Compound	Space group	Functional	E_f [eV/atom]
Ga2NiCo	#123	r²SCAN	-0.27